Simulation summary

At the SevenNet-l3i5+D3(BJ) (machine-learned potential) level, Sr2NF (No. 166) shows a c44 of 31.68 GPa.

According to PBE, a neutral missing Al atom (v_Al) (next to 4 As) in Al3PAs2 (No. 119) (30-atom cell, μi = μi(pure element)) (remark: doubtful: it includes the strain energy of another functional's geometry) has a defect formation enthalpy ΔHf of 4.1 eV.

At the r2SCAN+rVV10 level, wolframite InTaO4(010) surface (No. 13) (film 11.6 angstroms in thickness) shows an electron affinity of 3.6 eV.

At the PBE+D3(BJ) level, a nanosheet of WSSe (No. 164) (1-layer slab) shows a mh* (harmonic average over directions) of 0.472 m₀.

According to r2SCAN, Hf3CoPd2Ge3(010) surface (No. 38) (film 17.7 angstroms in thickness) has a WF of 3.7 eV.

At the r2SCAN level, Cu substituting for Li in LiZn3 (P63/mmc) (1 in 6) shows a lattice parameter a of 5.418 Å, a c of 4.298 Å, a doped-site bond distance d_avg, averaged over the 12 nearest neighbours of 2.675 Å and a change in average atomic volume of -0.968 %.

At the LDA level, a neutral Mo-on-Zr antisite defect (Mo_Zr) in ZrMoS4 (No. 187) (24-site supercell) shows a DOS near EF (about ±0.4 eV) of 0.334 states/eV per atom.

According to PET-MAD-S 1.6 (machine-learned potential), Ca3Ag3SbP2 (No. 189) has a VRH shear modulus G of 35.85 GPa, an isotropic Young's modulus in the Voigt–Reuss–Hill (VRH) scheme of 90.01 GPa, a c11 of 108.1 GPa, a c12 of 42.28 GPa, a c13 of 35.78 GPa and a c33 of 108.0 GPa.

According to PBE, CsK3Hg4Sb4 (P2/m) has a formation energy of -0.4 eV/atom.

According to WC, Si2CGe (No. 31) has a DOS near EF (about ±0.2 eV) of 0.109 states/eV per atom.

At the LDA level, a sheet of TaWTe4 shows a DOS near EF (about ±0.4 eV) of 0.596 states/eV per atom.

At the PBEsol level, In4Al4P4SbAs3 (Cm) shows a volume of 25 Å^3/atom.